Simulation summary

* Cr₄CuS₈ (F4̄3m): r2SCAN (remark: metallic, and in good metals electrons carry most of the heat) B/G ratio 1.93, longitudinal speed of sound 5.56 km/s, transverse elastic wave velocity v_t 3.08 km/s, Debye-averaged speed of sound 3.43 km/s, Debye temperature θ_D 393 K, κ_min 0.96 W m-1 K-1
* In₃Rh₄Mn (P4/mmm): r2SCAN real part of the dielectric function at 633 nm 0.87, ε″(633 nm) 20
* ThSi2-type uranium disilicide: r2SCAN net spin moment 0.00 μB per atom
* PtNb₈ (I4/mmm): r2SCAN energy width ΔE of the hyperbolic window 0.00 eV, average interband ε₂ between 800 and 2500 nm 66
* Cd₄NaAs₃ (R3̄m): r2SCAN bulk modulus B 40 GPa
* ordered TlGa₀.₅Al₀.₅S₂ (I4̄): r2SCAN+rVV10 electron band mass 0.43 m_e
* Sn₅BiSe₆ (C2/m): r2SCAN+rVV10 average volume per atom 27.0 Å³ per atom
* GaCoBi₂O₆ (Cm): r2SCAN+U shifted to the HSE06 gap refractive index extrapolated to infinite wavelength 2.29, high-frequency relative permittivity 5.25, refractive index at 589 nm 2.40, zero-frequency electronic birefringence Δn(0) 0.078, birefringence (λ = 589 nm) 0.106, photon energy hν at the 1 per micron onset of direct absorption 2.99 eV
* RbCmP4O12 (C2/c): r2SCAN phosphorus 3p occupation number per atom 1.1, occupied P 3p band center relative to the valence band maximum -6.32 eV, oxygen 2p occupation number per atom 5.0, occupied O 2p band center relative to the valence band maximum -3.44 eV
* ZrScY (C2/m): r2SCAN net spin moment 0.00 μB per atom
* SnAuCa₂ (Amm2): r2SCAN abs. cross section per particle volume (small sphere in water, 400–700 nm) 21 μm²/μm³, abs. cross section per particle volume (small sphere in water, 700–1350 nm) 5.9 μm²/μm³
* GaPt₂SrSi (P4/nmm): r2SCAN N(E_F) with SOC 0.53 per eV per atom